Simulation summary

1. SnZr$_2$S$_6$ [P$\bar{3}$m1, No. 164], -1.2% biaxial strain in the (0001) plane: r²SCAN+D3(BJ) mean electron effective mass 0.55 electron masses
2. Sn$_3$P$_4$ [P$\bar{4}$3m, No. 215], +1.6% biaxial strain in the (111) plane: vdW-DF3-opt2 mean electron effective mass 0.36 electron masses
3. ordered NaBa$_{0.5}$Sr$_{0.5}$BO$_3$ [Cm, No. 8], -2% biaxial strain in the (100) plane: HSE mean electron effective mass 0.52 electron masses
4. Sr3Mg2Cu2As4 [P-3m1]: HSE mean electron effective mass 0.36 electron masses
5. K3In2Br5 [I4/mmm], -3.6% biaxial strain in the (100) plane: r²SCAN mean electron effective mass 0.35 electron masses
6. ordered Sn$_{0.2}$Si$_{0.8}$C [R3m, No. 160]: GFN1-xTB (tight binding) mean electron effective mass 0.62 electron masses
7. C$_{16}$H$_4$Cl$_4$P$_4$ [P$\bar{1}$, No. 2]: HSE06+D3(BJ) (remark: doubtful) mean electron effective mass 1.40 electron masses
8. MgGaInO$_4$ [R3m, No. 160], +1.6% biaxial strain in the (0001) plane, other dimensions held: r²SCAN mean electron effective mass 0.26 electron masses
9. In$_2$MoSbO$_8$ [Cmmm, No. 65]: r²SCAN mean electron effective mass 0.69 electron masses
10. Au$_2$TlPO$_4$ [I$\bar{4}$2m, No. 121]: MVS mean electron effective mass 0.45 electron masses
11. Cd$_3$Mg$_3$S$_4$Se$_2$ [P3m1, No. 156]: r²SCAN mean electron effective mass 0.21 electron masses
12. chalcopyrite ZnGeP$_2$, -1% biaxial strain in the (110) plane: HSE (remark: doubtful) mean electron effective mass 0.33 electron masses
13. N [P6$_3$/mmc, No. 194]: r²SCAN+D3(BJ) mean electron effective mass 1.62 electron masses
14. CuLi$_3$I$_4$ [Amm2, No. 38]: vdW-DF3-opt1 mean electron effective mass 0.27 electron masses
15. Ca$_4$PS$_2$Cl [I4/mmm, No. 139]: OFR2 (remark: doubtful) mean electron effective mass 0.42 electron masses
16. C$_4$H$_2$N$_4$S$_4$ [C2/c, No. 15], at 3 GPa: r²SCAN+D3(BJ)-ATM mean electron effective mass 2.46 electron masses
17. Al$_2$Ga$_2$B$_3$N$_7$ [Imm2, No. 44]: r²SCAN mean electron effective mass 0.60 electron masses
18. PbGe4O9 [C2], +3.6% uniaxial strain along [100], other dimensions held: GGA-PBEsol mean electron effective mass 1.42 electron masses
19. CSe$_2$ [Pbcn, No. 60], at 6 GPa: rVV10 mean electron effective mass 0.56 electron masses
20. BiScO$_3$ [C2/m, No. 12]: GGA-PBEsol mean electron effective mass 0.80 electron masses
21. CuKRb$_2$Cs$_2$Sb$_2$ [R$\bar{3}$m, No. 166]: vdW-DF-cx mean electron effective mass 0.18 electron masses
22. alpha-B [R-3m], +1.6% biaxial strain in the (11-20) plane: LMBJ (remark: doubtful) mean electron effective mass 0.67 electron masses [observed: unstrained B (β-rhombohedral, R-3m): electron mass 4.5 m_e]
23. LuBr$_3$ [P6$_3$/m, No. 176]: PBEsol+SOC mean electron effective mass 0.97 electron masses
24. ordered Mg$_{0.6}$Hg$_{0.4}$Se [I$\bar{4}$m2, No. 119], +1.5% biaxial strain in the (001) plane, other dimensions held: GGA-PBEsol mean electron effective mass 0.09 electron masses
25. HfK$_2$Cs$_2$Se$_4$ [C222, No. 21]: GGA-PBEsol mean electron effective mass 0.48 electron masses
26. trirutile Ta$_2$ZnO$_6$: GGA-PBEsol mean electron effective mass 0.91 electron masses
27. SrB2S4 [R-3], +3% biaxial strain in the (0001) plane, other dimensions held: GGA-PBEsol (remark: doubtful) mean electron effective mass 1.31 electron masses
28. CoCdCsH$_6$ [P312, No. 149]: MN12-L mean electron effective mass 0.68 electron masses
29. BeMgGe$_2$P$_4$ [I$\bar{4}$, No. 82]: MS0 (remark: doubtful) mean electron effective mass 0.28 electron masses
30. CO$_2$ [P4$_2$/mnm, No. 136]: GLLB-SC mean electron effective mass 0.79 electron masses
31. SnTiBa$_2$O$_6$ [P4/mmm, No. 123], +1.8% shear strain between [001] and [110]: PBEsol+U mean electron effective mass 0.40 electron masses
32. HgMg$_5$S$_4$Se$_2$ [P3m1, No. 156]: DFT-LDA mean electron effective mass 0.20 electron masses